Simulation summary

- beta-Cu2P2O7 [C2/m]: r2SCAN C44 88.4 GPa, C55 73.0 GPa, C66 25.4 GPa, C15 22.0 GPa, C25 41.5 GPa, C35 72.0 GPa
- Cs₄H₂ClF [Imma]: r2SCAN + SOC valence-band spin splitting Δv 0.00 meV, k-linear spin-splitting coefficient of the valence band 0.00 eV Å, conduction-electron spin splitting 0.00 meV, spin-splitting parameter α of the conduction band 0.00 eV Å